Calculated properties

Calculations on the etch step H2O2(g) → H2O (near the surface, with no covalent bond to it) + O (on its neighbour Si), with the surface's Si-Si parted (the first reaction of H2O2 near the C-Si dimer bond of (*Si)2(*SiH)CH; C in place of the reacting Si atom) on Si(100)-(2×1), with one H on each dimer atom (1.18 nm² cell) with transition-state theory on HSE06-D3(BJ)//r²SCAN+rVV10 (remark: r2SCAN+rVV10 missed its lab check on barriers; another bond may react more easily) yield a log10 r (r in s⁻¹ per free site) from the gas phase at 1 Torr, 25 °C of -8.2, a log10 r (r in s⁻¹ per free site) from the gas phase at 1 Torr, 250 °C of -3.7, a log10 r (r in s⁻¹ per free site) from the gas phase at 1 Torr, 600 °C of -1.0, a log10 of the rate coefficient in s⁻¹ for crossing the activation barrier from the adsorbed state, 25 °C of -3.3, a log10 of the rate coefficient in s⁻¹ for crossing the activation barrier from the adsorbed state, 250 °C of 3.3 and a log10 of the rate coefficient in s⁻¹ for crossing the activation barrier from the adsorbed state, 600 °C of 6.8.
With transition-state theory on r²SCAN+rVV10, we obtain for the etch step (*O)SiF3 + HCl(g) → *OH + SiClF3(g) (HCl breaking the last Si-O back bond; once the site has reacted with 1 HF) on α-quartz SiO2(0001) with 9.7 geminal OH groups per nm² (1.44 nm² surface cell) (remark: this method missed its lab check on barriers) a log10 r (r in s⁻¹ per free site) from the gas phase at 1 Torr, 25 °C of -21.3, a log10 r (r in s⁻¹ per free site) from the gas phase at 1 Torr, 250 °C of -11.3, a log10 r (r in s⁻¹ per free site) from the gas phase at 1 Torr, 600 °C of -5.9, a log10 of the rate coefficient in s⁻¹ for crossing the activation barrier from the adsorbed state, 25 °C of -15.5, a log10 of the rate coefficient in s⁻¹ for crossing the activation barrier from the adsorbed state, 250 °C of -3.7 and a log10 of the rate coefficient in s⁻¹ for crossing the activation barrier from the adsorbed state, 600 °C of 2.6.
With transition-state theory on ωB97M-V//r²SCAN+rVV10, we obtain for the reaction Si2H6(g) → Si2H5* + H* (dissociative adsorption; Si2H5 goes to the Ge atom and H to the Si atom) at the two atoms of one dimer (bare Si and bare Ge) on 2×1-reconstructed Si(001), otherwise H-terminated (2.36 nm² surface cell) (remark: r2SCAN+rVV10 missed its lab check on barriers) a log10 r (r in s⁻¹ per free site), from the gas phase at 1 Torr and 400 °C of 2.9, a log10 r (r in s⁻¹ per free site), from the gas phase at 1 Torr and 600 °C of 2.7, a log10 r (r in s⁻¹ per free site), from the gas phase at 1 Torr and 800 °C of 2.6, a log10 r (r in s⁻¹ per free site), from the gas phase at 1 Torr and 1000 °C of 2.5, a lg(k/s⁻¹), adsorbed state → TS, at 400 °C of 9.5 and a lg(k/s⁻¹), adsorbed state → TS, at 600 °C of 10.1.
With transition-state theory on HSE06-D3(BJ)//r²SCAN+rVV10 with a ωB97M-V cluster correction, we obtain for the etch step (*Ge)GeHCl2 + HF(g) → *GeH + GeHCl2F(g) (HF breaking the last Ge-Ge back bond) on Ge(111):H (1 H per top Ge) (1.25 nm² surface cell) (remark: r2SCAN+rVV10 missed its lab check on barriers) a log₁₀ of the barrier-crossing rate (s⁻¹ per free site) from the gas phase at 25 °C and 1 Torr of -30.3, a log₁₀ of the barrier-crossing rate (s⁻¹ per free site) from the gas phase at 250 °C and 1 Torr of -16.1, a log₁₀ of the barrier-crossing rate (s⁻¹ per free site) from the gas phase at 600 °C and 1 Torr of -8.4, a log₁₀[k(25 °C)/s⁻¹] for reaction from the adsorbed complex of -24.7 and a log₁₀[k(250 °C)/s⁻¹] for reaction from the adsorbed complex of -9.1.
Calculations on the reaction SiHCl3(g) → SiCl3* + H* (dissociative adsorption) at two neighbouring top atoms (bare Si and bare Si) on otherwise H-covered 4H-SiC(0001) (0.98 nm² cell) with transition-state theory on r²SCAN+rVV10 (remark: this method missed its lab check on barriers; a barrierless path may exist; a spin crossing wasn't calculated; its electronic state is in doubt) yield a log10 r (r in s⁻¹ per free site), from the gas phase at 1 Torr and 1100 °C of 2.9, a log10 r (r in s⁻¹ per free site), from the gas phase at 1 Torr and 1350 °C of 2.9 and a log10 r (r in s⁻¹ per free site), from the gas phase at 1 Torr and 1600 °C of 2.9.
With transition-state theory on HSE06-D3(BJ)//r²SCAN+rVV10, we obtain for the reaction N-BCl2* + NH3 → N-BCl(NH2)* + HCl (co-reactant's ligand exchange; following N-H* + BCl3 → N-BCl2* + HCl; the grafted B is bonded to one NH of the surface) on β-Si3N4(0001) with 6.0 surface NH2 and 6.0 surface NH species per square nanometre (1.50 nm² surface cell) (remark: r2SCAN+rVV10 missed its lab check on barriers; the products lie above the transition state) a log10 r (r in s⁻¹ per free site), from the gas phase at 1 Torr and 300 °C of 4.8, a log10 r (r in s⁻¹ per free site), from the gas phase at 1 Torr and 400 °C of 4.2, a lg(k/s⁻¹), adsorbed state → TS, at 100 °C of 8.1, a lg(k/s⁻¹), adsorbed state → TS, at 200 °C of 9.2, a lg(k/s⁻¹), adsorbed state → TS, at 300 °C of 9.8 and a lg(k/s⁻¹), adsorbed state → TS, at 400 °C of 10.3.
With transition-state theory on RPBE//r²SCAN+rVV10, we obtain for the etch step HF(g) → F (on 1 Al) + H (on 1 Al and 2 Ru) (HF breaking its H-F bond) on pristine RuAl(110) surface (1.00 nm² surface cell) (remark: not checked against measurements; its electronic state is in doubt; r2SCAN+rVV10's magnetism here may be an artefact) a log10 r (r in s⁻¹ per free site) from the gas phase at 1 Torr, 250 °C of 1.3 and a log10 r (r in s⁻¹ per free site) from the gas phase at 1 Torr, 600 °C of 2.2.
Calculations on the reaction N-AlMe2* + NH2 → N-AlMe(CH2)* + NH3 (hydrogen abstraction by a radical; following N-H* + AlMe3 → N-AlMe2* + CH4; the grafted Al is bonded to one N and one NH2 of the surface) on AlN (10-10) facet with one Al–NH2 bond per top Al and one N–H bond per top N (0.93 nm² supercell) with transition-state theory on rev-vdW-DF2//r²SCAN+rVV10 (remark: not checked against measurements) yield a log10 of the barrier-crossing rate in s⁻¹ per vacant site from the gas phase at 300 °C and 1 Torr of 4.9 and a log10 of the barrier-crossing rate in s⁻¹ per vacant site from the gas phase at 400 °C and 1 Torr of 4.7.